Calculated properties

Crystal  Case  Theory  Remark  Result
reaction WOCl4* + Al* → WOCl3* + AlCl* on the W(110) surface  -  harmonic transition-state theory on optB88-vdW//rev-vdW-DF2  the same calculation in rev-vdW-DF2 missed its lab check on barriers; the barrier may be too low, as DFT didn't follow the whole path  log10 of the forward rate constant in site⁻¹ s⁻¹ at 200 °C and unit coverages 12.1; log10 of the forward rate constant in site⁻¹ s⁻¹ at 300 °C and unit coverages 12.3; log10 of the forward rate constant in site⁻¹ s⁻¹ at 400 °C and unit coverages 12.4; log10(k_rev/s⁻¹) at 300 °C, per site at unit coverages 1.5
amorphous InGaZnO4 generated with a cooling rate of 270 K/ps  O atom (bonded to 2 In and 1 Zn; 3.90 Å from the defect) at interstitial H (charge -1; as a hydroxyl; nearest metals Zn at 2.6 Å, In at 2.6 Å, In at 2.7 Å, Ga at 3.0 Å and In at 3.4 Å)  HSE06 on r²SCAN geometries  such values missed their lab check; a learned potential made the glass; metals trap two of the electrons, and in HSE06 such forms are almost never as stable as charge +1  C_Q(¹⁷O) 5.17 MHz
GaTe/α-In2Se3 heterostructure (GaSe-type monolayer on polar monolayer)  1×1 on 1×1 cells, the polar layer strained to fit, the polar layer's dipole away from GaSe-type GaTe, which lies on its sixfold side  optB86b-vdW  not checked against measurements  interlayer binding energy per unit area 21.43 meV/Å²; spacing of the atomic planes bounding the van der Waals gap 3.010 Å; electrostatic potential difference (top vacuum minus bottom vacuum) -0.706 V
O(2×2)/Ru(0001) surface with hcp-site O at 1/4 ML coverage  surface Ru atom (bonded to O and 9 Ru, and to 2 Si of the adsorbate; 1.2 Å below the adsorbate-free surface's top heavy atom) beside reacted Si2H6 (split into 2 × SiH2 (on O and Ru) and 2 × H (on Ru)), surface concentration Γ = 0.99 nm⁻²  r²SCAN+rVV10  other products may be lower  Ru-O bond distance 2.35 Å; d_min(Ru–Ru) 2.55 Å; longest Ru-Ru bond distance 2.83 Å; d(Ru–Si_ads) 2.72 Å